Simulation summary

formula & space group & case & functional & remark & result \\
\hline
cerium cobalt silicide CeCo₂Si₂ & No. 139 & (1 0 0) facet, 3.9 Å slab & PBE & doubtful & D(E) averaged from about 0.2 eV below to about 0.2 eV above E_F 0.592 states/eV per atom \\
IrNiGeSi & Pmm2 & (110) surface, 6.8 Å film & r²SCAN & - & D(E) averaged from about 0.2 eV below to about 0.2 eV above E_F 0.390 states/eV per atom \\
yttrium thallium germanide YTlGe & No. 63 & (0 1 0) facet, 20.7 Å slab & PBE & doubtful & D(E) averaged from about 0.2 eV below to about 0.2 eV above E_F 0.501 states/eV per atom \\
thallium tungsten chloride Tl₂WCl₆ & No. 225 & (1 1 1) facet, 17.4 Å slab & PBEsol & - & D(E) averaged from about 0.2 eV below to about 0.2 eV above E_F 1.225 states/eV per atom \\
TiNiGe2 & Pmn21 & (100) surface, 5.8 Å film & PBE & - & D(E) averaged from about 0.2 eV below to about 0.2 eV above E_F 0.781 states/eV per atom \\
indium (0 0 1) surface & No. 139 & 11.6 Å slab & PBE & - & D(E) averaged from about 0.2 eV below to about 0.2 eV above E_F 0.586 states/eV per atom \\
ruthenium (1 1 0) surface & No. 225 & 8.0 Å slab & PBE & - & D(E) averaged from about 0.2 eV below to about 0.2 eV above E_F 1.197 states/eV per atom \\
titanium (0 0 1) surface & No. 225 & 12.3 Å slab & rSCAN & - & D(E) averaged from about 0.2 eV below to about 0.2 eV above E_F 1.996 states/eV per atom \\
zirconium ditelluride & No. 164 & isolated sheet, 2 monolayers & PBE+D3(BJ) & - & D(E) averaged from about 0.2 eV below to about 0.2 eV above E_F 0.318 states/eV per atom \\
TaTiGe₂Si₂ (1 0 0) surface & No. 5 & 4.2 Å slab & r²SCAN & - & D(E) averaged from about 0.2 eV below to about 0.2 eV above E_F 0.434 states/eV per atom \\
ordered W₀.₅Mo₀.₅Si₂ & - & (100) slab, thickness ≈ 8 Å, indexed as {001} in the underlying tetragonal cell, As substituted for the outermost Si & AM05 & - & D(E) averaged from about 0.2 eV below to about 0.2 eV above E_F 0.704 states/eV per atom \\
Au₃Ag₂ intermetallic & - & (001) slab, ~7 Å slab cut parallel to {110} of the cubic parent structure, with Cu occupying the outermost Ag sites & PBE & - & D(E) averaged from about 0.2 eV below to about 0.2 eV above E_F 0.307 states/eV per atom \\
CuIn2 & C2/m & (010) surface, 5.3 Å film & LDA & doubtful & D(E) averaged from about 0.2 eV below to about 0.2 eV above E_F 0.502 states/eV per atom \\
CoFe & - & (110) film, about 10 Å thick, with Al for the outermost Fe & PBEsol & - & D(E) averaged from about 0.2 eV below to about 0.2 eV above E_F 0.579 states/eV per atom; spin polarization near E_F -27.51 %; maximum spin magnetic moment on a single atom 2.733 Bohr magnetons \\
AuAg intermetallic & No. 166 & (112̄0) facet, 8.8 Å slab & PW91 & doubtful & D(E) averaged from about 0.2 eV below to about 0.2 eV above E_F 0.247 states/eV per atom \\
chromium iron telluride CrFeTe₂ & No. 164 & - & PBEsol & - & D(E) averaged from about 0.2 eV below to about 0.2 eV above E_F 0.475 states/eV per atom; average band velocity magnitude at E_F 3.889 10⁵ m/s; spin polarization near E_F 68.88 %; maximum spin magnetic moment on a single atom 3.005 Bohr magnetons \\